Crystal & System & Functional & Remark & Fermi-referenced Cu 2p3/2 XPS binding energy calibrated to a single measured peak [eV] & XPS chemical shift of Cu 2p3/2 from the substrate component [eV] & Initial-state contribution to the Cu 2p3/2 core-level shift relative to the substrate peak [eV] & Final-state component of the Cu 2p3/2 CLS (referenced to the substrate line) [eV] \\
\hline
bare Cu(111) & surface Cu atom (bonded to H and 9 Cu; level with the adsorbate-free surface's top heavy atom; one of 4 alike) beside reacted GeH2 (split into Ge (on Cu) and 2 × H (on Cu)), coverage 1.14 per nm² & r²SCAN ΔSCF on r²SCAN+rVV10 geometries & its lab check passed, but had no case like this; other products may be lower & 932.69 & -0.12 & -0.16 & 0.04 \\